{"compound": "amorphous La1O0.91N0.39 on GaAs", "method": "dielectric-dependent PBE0", "remark": "a learned potential made the glass; this method failed its lab check", "computed insulator gap [eV]": 2.798}
{"compound": "ZnTe(110) (F-43m) grown on CdSnAs2(110) (I-42d)", "method": "r²SCAN+rVV10", "work of separation [J/m²]": 1.07, "shortest distance across [Å]": 2.39, "interface dipole [eV]": 0.03}